Simulation summary

Crystal & Theory & Remark & log10 k_fwd (s⁻¹) at 200 °C & log10 k_fwd (s⁻¹) at 300 °C & log10 k_fwd (s⁻¹) at 400 °C & lg(k_rev/s⁻¹) at 300 °C, site-normalised, unit coverages & log10 of the reactive sticking coefficient at 300 °C \\
\hline
SiHBr3_ads → SiHBr2_ads + Br_ads on silicon-terminated tetragonal MoSi2(112) & harmonic transition-state theory on rev-vdW-DF2 & this method missed its lab check on barriers & 9.0 & 9.7 & 10.1 & -3.1 & -3.1 \\